First-principles data

the reaction Ta(N(CH3)2)4(NH3)* → Ta(N(CH3)2)4(NH2)* + H* on N-terminated ε-TaN(10-11) was studied in harmonic transition-state theory on RPBE//rev-vdW-DF2, where its lg(k_fwd/s⁻¹) at 200 °C equals 10.3, its lg(k_fwd/s⁻¹) at 300 °C equals 10.8, its lg(k_fwd/s⁻¹) at 400 °C equals 11.1 and its lg(k_rev/s⁻¹) at 300 °C, site-normalised, unit coverages equals -4.0.

Si3Ge (P-4m2) with N on 1.56% of the Ge sites (1.9×10²⁰ cm⁻³) (ordered alloy, periodic array of neutral dopants, at the undoped r2SCAN lattice, site symmetry m, no spin-orbit coupling) was studied in TASK on r²SCAN geometries (remark: not checked against measurements; another form is close in energy, and other methods may prefer it; other states lie between the host-like edges), where its computed eigenvalue gap between occupied and empty bands of the doped system on the k-mesh used equals 0.670 eV.

A surface Ga atom (bonded to 3 O, and to O of the adsorbate; 0.2 Å below the adsorbate-free surface's top heavy atom) beside intact adsorbed MeOH on bare β-Ga2O3(010) (coverage 0.73 per nm²) was studied in HSE06 ΔSCF on r²SCAN+rVV10 geometries (remark: its lab check passed, but had no case like this; the surface is metastable, as it has a lower form), where its Ga 2p3/2 relative binding energy (substrate line set to zero) equals -0.18 eV.

The band of the Ge-S stretch of SH bonded to Ge (2 modes per cell) at the reacting site after the step S-H* + Hf(NMe2)4 → S-Hf(NMe2)3* + HNMe2 on Ge(100)-(2×1):H,SH (one of each per dimer, SH at the same end of every dimer in a row) (1.3 nm² surface cell) was studied in rev-vdW-DF2 (remark: not checked against measurements; the product may have lower forms), where its I_IR per cell (E ⊥ surface) equals 3.3 km/mol.

An O atom (bonded to 2 In and 2 Ga; 2.62 Å from the defect) at interstitial H (charge -1; as H on metal; nearest metals Zn at 1.6 Å, In at 1.9 Å, Ga at 2.8 Å, In at 2.9 Å and Ga at 3.0 Å) in amorphous In-Ga-Zn oxide (In:Ga:Zn = 4:1:1) was studied in LAK on r²SCAN geometries (remark: such values missed their lab check; a learned potential made the glass; usually not the lowest form at this charge; includes a lasting rearrangement of the glass; the sign means little, as η is near 1), where its ¹⁷O quadrupole coupling C_Q (eQV_zz/h) equals -3.63 MHz.

an orthorhombic (Pca2_1) Hf0.5Zr0.5O2(001) ferroelectric capacitor with Ti-terminated TiN(111) electrodes at zero bias (8 cation planes (ordered alloy), rock-salt TiN under strain to fit the film, abrupt single-domain interfaces, polarization taken relative to cubic fluorite, Ta for the metal of the electrode's first plane at the top interface, polarized toward the top interface) was studied in PBEsol with a finer k-mesh on r²SCAN+rVV10 geometries (remark: the same calculation in HSE06 missed its lab check), where its n-type SBH (polarization away from the interface) equals 0.78 eV, its electron injection barrier at the electrode to which the polarization points equals 1.11 eV, its hole barrier height for polarization directed away from the interface equals 3.27 eV and its hole Schottky barrier height with polarization pointing toward the interface equals 2.94 eV.

A surface Al atom (bonded to 3 Al, and to 2 Cl and W of the adsorbate; 1.4 Å above the adsorbate-free surface's top heavy atom; one of 2 alike) beside the adsorbed product of the step WCl4* → WCl3* + Cl* (earlier: WCl5 dissociates at its bond to Cl) on adsorbate-free Al(111) (θ = 0.91 nm⁻²) was studied in PBEsol ΔSCF on r²SCAN+rVV10 geometries (remark: its lab check passed, but had no case like this; the product may have lower forms), where its Al 2p3/2 core-level binding energy relative to E_F (calibrated against one experimental peak) equals 73.30 eV and its Al 2p3/2 relative binding energy (substrate line set to zero) equals 0.66 eV.

an O vacancy with 2 N in place of 2 O beside it near the interface of monoclinic HfO2(001) on amorphous SiO2 (at a depth of 0.7 Å in monoclinic HfO2 from interface 1) was studied in HISS (remark: one site in one model; a nearby site is lower; a lower state of another sort isn't counted; the same calculation in HSE06 missed its lab check), where its ε(+2/0) − E_VBM (monoclinic HfO2) equals 2.74 eV.

An O atom (of a hydroxyl; neighbours Ga at 1.84 Å (which has 4 O), Ga at 1.92 Å (5 O); H at 0.993 Å; 0.99 Å from the defect) at interstitial H (charge +1; as a hydroxyl; nearest metals Ga at 2.3 Å, Ga at 2.4 Å, Ga at 2.6 Å, Ga at 3.3 Å and Ga at 3.3 Å) in amorphous GaZnO_x (Ga/Zn = 2/1) was studied in LAK ΔSCF on r²SCAN geometries (remark: a learned potential made the glass; without the cell's charged background, about 0.2 eV higher per unit of positive charge), where its oxygen 1s core-level binding energy minus its mean value in the film without defects equals 1.32 eV.

Within ωB97M-V/SMD//B3LYP-D4, the aqueous cleavage of the Ga-O bond of GaCl2(H2O)-OGa(OH)2(H2O) (a cluster model of Ga2O3) by HF (3 further explicit waters, etchant at 1 mol/L, a path on which the metal first binds the new group) (remark: this method missed its lab check; includes the metal's uptake of water; the metal may hold too few waters; forms with a further bridge, which can be much lower, were left out) is found to have a relative electronic energy of the pre-reactive complex (separated reactants set to zero) of -87.7 kJ mol⁻¹, an electronic energy of the Ga–F bond-forming first transition state with respect to the separated reactants of -72.0 kJ mol⁻¹, a reaction intermediate electronic energy (bond not yet cleaved, incoming non-water group coordinated to the metal, zero at infinitely separated reactants) of -90.1 kJ mol⁻¹, an electronic energy of the second saddle point (Ga-O breaking) relative to the separated-reactant asymptote of -76.4 kJ mol⁻¹ and a product complex (PC) electronic energy relative to infinitely separated reactants of -76.8 kJ mol⁻¹.

Cr_Hf in ZrHfO4 (space group Pc) (polar orthorhombic phase, Hf and Zr in alternate (001) planes, charge -2, spin 2, about C1 symmetry, nucleus: Cr with 5 O at 2.05 to 2.28 Å, part of the defect and with the most spin) was studied in DD-PBE0 on HSE06 geometries (remark: transition-metal guests' couplings missed their lab check; the orbital term is left out, and may be large), where its Fermi contact hyperfine coupling of ⁵³Cr equals 25.1 MHz and its anisotropic hyperfine constant b of ⁵³Cr (A∥ = a + 2b) equals -6.10 MHz.

Within r²SCAN on r²SCAN+rVV10 geometries, the reaction Ge-Se + H2S → Ge-SH + H-Se of one molecule with one Ge-Se bond in amorphous GeSe2 network (one representative site, d(Ge–Se) = 2.36 Å, ∠Ge–Se–Ge = 102°, attacked Ge bound to 4 Se, leaving Se to 2 Ge) (remark: the same calculation in r2SCAN+rVV10 missed its lab check on reaction energies; a learned potential made the glass) is found to have an E(product) − E(empty glass) − E(free molecule) of 0.92 eV.

Within optB88-vdW, Sb2Te3 (space group R-3m) (tetradymite structure, (0001)[2-1-10] shear, other stresses relaxed) (remark: the same calculation in r2SCAN+rVV10 missed its lab check) is found to have an ideal shear strength (first maximum of the true stress) of 0.63 GPa.

a Si dangling bond (backed by three O) with added NH2 near the interface of SiO2 on Si0.75Ge0.25(001) strained to Si (3.6 Å into the amorphous SiO2 from interface 2) was studied in HSE06 hybrid DFT (remark: one site in one model; shallow levels aren't counted; a lower structure may be missing), where its stable charge state q for E_F anywhere in the Si0.75Ge0.25 band gap equals 0.00 e.

A Zn atom (bonded to 4 O; 2.48 Å from the defect) at interstitial H (charge -1; as a hydroxyl; nearest metals Zn at 2.5 Å, Ga at 2.5 Å, Zn at 2.6 Å, Zn at 2.7 Å and Zn at 3.0 Å) in amorphous GaZnO_x (Ga/Zn = 1/2) was studied in r2SCAN meta-GGA (remark: such values missed their lab check; a learned potential made the glass; metals trap two of the electrons, and in HSE06 such forms are almost never as stable as charge +1; includes a lasting rearrangement of the glass), where its ⁶⁷Zn quadrupole coupling C_Q (eQV_zz/h) equals 28.5 MHz and its EFG asymmetry parameter η equals 0.33.

Ga_Si–Mg_Si in α-quartz SiO2 (space group P3221) (charge 0, spin 1/2, about C1 symmetry, nucleus: O with 1 O at 1.33 Å and 1 Mg at 2.13 Å, part of the defect and with the most spin) was studied in HSE06 hybrid DFT, where its principal component of A(¹⁷O) with the smallest absolute value equals 61.7 MHz, its oxygen-17 hyperfine interaction tensor eigenvalue with the middle absolute value equals 62.9 MHz, its largest-magnitude principal value of the ¹⁷O hyperfine tensor equals -279 MHz and its core spin-polarisation contribution to A_iso(¹⁷O) equals 94.5 MHz.

Within r²SCAN on HSE06 geometries, Os_Si in β-Si3N4 (space group P63/m) (charge +1, spin 1/2, about Cs symmetry, nucleus: Os with 4 N at 1.84 to 1.96 Å, part of the defect and with the most spin) (remark: transition-metal guests' couplings missed their lab check; the orbital term is left out, and may be large; the isotropic part lacks core polarization; in a test radical the isotropic part was over 25% off the all-electron value) is found to have a ¹⁸⁹Os anisotropic hyperfine parameter b (A_∥ = a + 2b) of -63.4 MHz.

The reaction Zr* + 4 F* + 4 HI(g) → Zr vacancy + ZrI4(g) + 4 HF(g) at a top Zr atom (originally bonded to 6 F) on ZrF4 in amorphous form (1.39 nm² supercell) was studied in rev-vdW-DF2//r²SCAN+rVV10 (remark: r2SCAN+rVV10 missed its lab check on which materials etch; one site of one small amorphous model), where its total reaction energy per atom removed equals 3.71 eV.

Within HSE06 hybrid DFT, Zn on Si's site next to interstitial Si in diamond cubic Si (space group Fd-3m) (net spin 1 μB at charge +1 and 0 μB at charge 0) (remark: it has rearranged away from the named sites) is found to have a (0/+) charge transition level above the VBM of 0.72 eV and a (0/+) charge transition level below the CBM of 0.42 eV.

Within PBEsol ΔSCF on r²SCAN+rVV10 geometries, a Si atom (bonded to O and 3 C) of intact adsorbed SiMe3(OH) on hydroxyl-covered monoclinic HfO2(-111) with OH densities of 2.3 nm⁻² (terminal) and 2.3 nm⁻² (bridging) (θ = 0.76 nm⁻²) (remark: not checked against measurements) is found to have a core-level Si 2p3/2 binding-energy shift (relative to Si bonded to O and 3 C in gaseous SiMe3(OH)) of -0.33 eV.

Within DFT (PBEsol), the band of the antisymmetric deformation of CH3 bonded to Ru (2 modes per cell) at the reacting site after the step Pt(MeCp)Me3 → Pt(MeCp)Me2* + Me* on ruthenium(0001) carrying a quarter monolayer of oxygen in hcp hollows, (2×2) (1.0 nm² surface cell) (remark: not checked against measurements; the product may have lower forms) is found to have an I_IR per cell (E ⊥ surface) of 0.0 km/mol.

Within RPBE, Nb5B6 (space group Cmmm) (with b the longer of the a and b axes) (remark: not checked against measurements) is found to have a squared Drude plasma frequency (ħω_p)² along a of 25.6 eV², a b-axis Drude plasma energy squared of 24.1 eV² and a square of the intraband plasma energy along the c axis of 21.0 eV².

Within transition-state theory with Eckart tunneling on PBE0-D3(BJ)//ωB97X-D3(BJ), the reaction of Al(CH3)2Cl with Si2Cl6 to form Al(SiCl3)(CH3)Cl and SiCl3CH3 in the gas phase (remark: not checked against measurements) is found to have a decadic logarithm of the reaction rate constant in cm³ per molecule per second at 100 °C in the high-pressure limit of -30.1, a decadic logarithm of the reaction rate constant in cm³ per molecule per second at 200 °C in the high-pressure limit of -27.2, a decadic logarithm of the reaction rate constant in cm³ per molecule per second at 300 °C in the high-pressure limit of -25.2 and a decadic logarithm of the reaction rate constant in cm³ per molecule per second at 400 °C in the high-pressure limit of -23.8.

Dissolved Si in VN (space group P-6m2) (rich limits set by the pure elements or spontaneous vacancies, ignoring other compounds) was studied in PBEsol on r²SCAN geometries (remark: not checked against measurements), where its activation energy for interstitial diffusion at equilibrium under V-rich conditions, referenced to the most stable site equals 7.02 eV and its activation energy for interstitial diffusion at equilibrium under N-rich conditions, referenced to the most stable site equals 9.78 eV.